Computed values

crystal & space group & case & method & remark & result & measured \\
\hline
KRbNaInF6 & F-43m & - & PBEsol+D3(BJ)-ATM & without LO-TO splitting & ω_max(Γ) 523 1/cm & - \\
Sc2Co3Ga & R-3m & -0.5% uniaxial strain along [1-100] & DFT-HSE06 & - & theoretical Eg 0.00 eV & - \\
orthorhombic NaH2N & Pmmn, orthorhombic & - & HSEsol & - & theoretical Eg 3.35 eV & - \\
KMg2Cd2As3 & R-3m & - & DFT-r2SCAN & - & lowest ω_opt(Γ) (< 0 if imaginary) 44.87 1/cm & - \\
P2Te3 & C2/m & - & r²SCAN+D3(BJ) & - & average distance from P to its 3 nearest neighbors 2.629 angstrom & - \\
hexagonal ordered RbAgSe0.5Te0.5 & P-6m2, hexagonal & - & vdW-DF3-opt2 & - & lowest ω_opt(Γ) (< 0 if imaginary) 40.84 1/cm & - \\
trigonal TaV3Ga2C2 & P3m1, trigonal & - & OFR2 & - & volume per atom 12.3 Å³/atom & - \\
TaNi & P4/mmm & - & DFT (LDA) & - & Debye temperature (elastic) 288.5 K & - \\
anatase-type TaNO & - & -1.5% (001) biaxial strain & DFT-PBEsol & - & theoretical Eg 1.61 eV & unstrained TaNO (P21/c): band gap 2.5 eV \\
rhombohedral ZnCrO3 & R-3, rhombohedral & - & DFT-HSE06 & - & volume per atom 9.8 Å³/atom & - \\
monoclinic OsHI6 & C2/m, monoclinic & 2 GPa & rVV10 & - & volume per atom 29.6 Å³/atom & - \\
CuAu-type CuGaSe2 & - & - & DFT-r2SCAN & - & calculated density 5.542 g cm⁻³; ⟨dNN⟩ 2.408 angstrom; a-axis length 3.932 angstrom; lattice constant c 5.644 angstrom; avg. NN distance at the Ga site (4 neighbors) 2.444 angstrom & CuGaSe2 (chalcopyrite, I-42d): density 5.56 g/cm³ \\
trigonal TiSn2O6 & P-31m, trigonal & - & DFT-HSE06 & - & lowest ω_opt(Γ) (< 0 if imaginary) 86.29 1/cm & - \\
cubic LiScCu4 & F-43m, cubic & - & PET-OMAD-S (machine-learned potential) & without LO-TO splitting & ω_max(Γ) 329 1/cm & - \\
rhombohedral La6BiSe12 & R-3, rhombohedral & - & MACE-MPA-0 (machine-learned potential) & - & volume per atom 31.2 Å³/atom & - \\
Ta2O5 & Cmmm & +2.4% biaxial strain in the (010) plane & DFT-r2SCAN & without LO-TO splitting & ω_max(Γ) 853 1/cm & - \\
cubic Y3Al & Pm-3m, cubic & - & DFT-PBEsol & - & intrinsic resistivity at 300 K 53.0 μΩ·cm & - \\
Ti3Au & Cmcm & - & DFT-HSE06 & - & near-Fermi-level density of states (DOS, window half-width ≈ 0.2 eV) 0.493 states/eV per atom & - \\
LiFeO3 & R-3 & - & MACE-MPA-0+D3(BJ) (machine-learned potential) & - & polycrystalline shear modulus in the Voigt-Reuss-Hill approximation 25.44 GPa; polycrystalline Young's modulus (Hill) 69.05 GPa; Poisson's ratio (Hill) 0.357; vL (polycrystal) 5.512 km/s; polycrystalline transverse sound velocity 2.598 km/s; Debye temperature (elastic) 407.3 K & - \\
orthorhombic AcZn2PAs2N2 & Fmm2, orthorhombic & - & DFT-r2SCAN & - & average As nearest-neighbor distance 2.301 angstrom & - \\
tetragonal MgAgCu2 & I-4m2, tetragonal & - & DFT-HSE06 & - & near-Fermi-level density of states (DOS, window half-width ≈ 0.2 eV) 0.241 states/eV per atom; ⟨vF⟩ 14.04 10⁵ m/s & - \\
tetragonal ZrSc7Bi4 & I-42m, tetragonal & constrained to the ZrSc7Sb4 lattice & DFT-PBEsol & - & near-Fermi-level density of states (DOS, window half-width ≈ 0.4 eV) 0.852 states/eV per atom & - \\
trigonal BaInAlGe2 & P3m1, trigonal & - & DFT-PBEsol & - & lowest ω_opt(Γ) (< 0 if imaginary) 52.11 1/cm & - \\
Cs2AgCl & Cmcm & - & SCAN+rVV10 & doubtful: it includes the strain energy of another functional's geometry & E_f -1.10 eV/atom & - \\